H-terminated Si(100)-(2×1), one H per dimer atom, etch step (*Si)Si(OH)3 + H2O2(g) → *Si(OH) + Si(OH)4(g) (H2O2 breaking the last Si-Si back bond; once the site has reacted with 2 H2O), surface area of 1.18 nm² per cell by transition-state theory on RPBE//r2SCAN+rVV10 (remark: r2SCAN+rVV10 missed its lab check on barriers; a lower path may exist) -> common logarithm of the reaction frequency per free site in s⁻¹ at 25 °C, gas supplied at 1 Torr -15.0, common logarithm of the reaction frequency per free site in s⁻¹ at 250 °C, gas supplied at 1 Torr -8.2, common logarithm of the reaction frequency per free site in s⁻¹ at 600 °C, gas supplied at 1 Torr -4.4
α-cristobalite SiO2(101) with 4.9 single silanols per nm², reaction O-AlEt2* + H2O → O-AlEt(OH)* + C2H6 (co-reactant's ligand exchange; following O-H* + AlEt3 → O-AlEt2* + C2H6; the grafted Al is bonded to one O and one OH of the surface), 1.63 nm² cell by transition-state theory on r2SCAN+rVV10 (remark: this method missed its lab check on barriers) -> log10 of the number of barrier crossings per second per free site from the gas at 1 Torr, 300 °C 4.8, log10 of the number of barrier crossings per second per free site from the gas at 1 Torr, 400 °C 4.3, log10(k/s⁻¹) from the adsorbed state at 100 °C 4.8, log10(k/s⁻¹) from the adsorbed state at 200 °C 6.3, log10(k/s⁻¹) from the adsorbed state at 300 °C 7.3, log10(k/s⁻¹) from the adsorbed state at 400 °C 8.0